Formula & Space group & Case & Method & Remark & Result \\
\hline
beta-Si3N4 & P63/m & Mn on Si's site, charge -2, 5 unpaired electrons, no free-carrier scattering, averaged over directions & PBEsol (partly with r2SCAN force constants) + T-matrix and Boltzmann transport & the same calculation in r2SCAN missed its lab check on dopants that give free carriers; the defect's scattering is probably a little low; leaves out scattering by the defect's spin or reorientation; may not be converged in the phonon mesh; rough, as it's largely extrapolated to long waves; this method makes the pure crystal's conductivity far too high & 300 K lattice thermal conductivity at a defect density of 1E21 cm-3 23.2 W/m-K \\
ferroelectric lithium tantalate & R3c & substitutional zinc on the lithium site, in the growth that favours it most, with chemical potentials relative to the elements of 0 eV for Zn and -2.16 eV for Li & r2SCAN with HSE06 band edges & not checked against measurements & defect formation energy of the +1 charge state for E$_F$ at the valence band edge -3.73 eV; formation energy for E$_F$ in the middle of the band gap -1.01 eV \\
0.25 ML O(hcp)/Ru(0001)-(2×2) & - & intact adsorbed EtCOOH, coverage 0.99 per nm² & r2SCAN on r2SCAN+rVV10 geometries & - & Φ (with adsorbate) 4.34 eV \\
interstitial O$_2$ molecule in InGaZnO$_4$ (amorphous, low density, 5.24 g/cm³) & - & at a site beside a void where it rests at charge 0 as a triplet O2 molecule, with O bonded to no metal, and O bonded to no metal, Fermi level at the conduction band minimum, against O2 gas & DD-PBE0 & a learned potential made the glass; not checked against measurements, and a related check on crystals missed; without dispersion; one site in one model & formation energy at charge 0 0.06 eV \\